Simulation summary

According to r2SCAN meta-GGA, fcc Ir Σ7 (321)[-111] symmetrical tilt boundary containing O (substituting for Ir 0.8 Å from the boundary plane, one solute atom per 0.83 nm²) (remark: this method missed its lab check; the solute relaxes over 1 Å off that site) has an E_seg relative to a substitutional site in bulk Ir (negative if bound) of -0.85 eV.